First-principles data

Compound & Space group & Case & Method & Result \\
\hline
Ca$_2$PtSnO$_6$ & P2$_1$/c & - & r²SCAN with HSE06 band edges & p-type pinning level above the valence band edge 0.33 eV; n-type Fermi-level limit below the conduction band edge 0.66 eV \\
V$_3$AsTe$_3$(11$\bar{2}$0) & P6$_3$/m & Te termination above Te, VTe and V & r2SCAN & tensile surface stress τ averaged over in-plane directions 0.3 N/m \\
ZrP$_2$O$_6$F$_2$(0001) & P$\bar{3}$m1 & F termination above P & r²SCAN+rVV10 & displacement of surface fluorine atoms away from the middle of the slab 0.01 Å \\
β-Ga$_2$O$_3$ & C2/m & O$_\text{i}$–In$_\text{Ga}$ pair & r2SCAN & binding energy E$_b$ (positive = bound) for (In$_\text{Ga}$–O$_\text{i}$)[1+] from In$_\text{Ga}$[0] + O$_\text{i}$[1+] -0.03 eV; binding energy E$_b$ (positive = bound) for (In$_\text{Ga}$–O$_\text{i}$)[0] from In$_\text{Ga}$[0] + O$_\text{i}$[0] 0.00 eV; binding energy E$_b$ (positive = bound) for (In$_\text{Ga}$–O$_\text{i}$)[2-] from In$_\text{Ga}$[0] + O$_\text{i}$[2-] 0.39 eV \\
Ba3SiS5 & Pnma & (100) surface, ending in Ba over S and 2 S & r²SCAN+rVV10 & displacement of surface barium atoms away from the middle of the slab -0.35 Å \\
Ba$_8$Al$_{10}$O$_5$(BO$_3$)$_{12}$ & P$\bar{1}$ & H$_\text{i}$ center & HSE06 & charge-state transition level (1+/1-) referenced to the VBM 3.96 eV; charge-state transition level (1+/1-) under the CBM 2.29 eV \\
CdZn$_2$S$_3$ & Cc & S$_\text{i}$ center & r²SCAN with HSE06 band edges & charge-state transition level (1+/0) referenced to the VBM 0.63 eV; charge-state transition level (1+/0) under the CBM 2.19 eV \\
Mg$_3$TeO$_6$ & R$\bar{3}$ & - & r2SCAN & theoretical electronic band gap 3.99 eV \\